## CuIr8 [I4/mmm]
PET-MAD-S 1.6 (machine-learned potential) results
E_form: 0.06 eV per atom

## Al5Ru [I4/mcm]
DFT (LDA) results
remark: doubtful: it includes the strain energy of another functional's geometry
E_form: -0.33 eV per atom